## tetragonal KNa3S2 (P-4m2, no. 115)
PBEsol results
average volume per atom: 25.6 Å³ per atom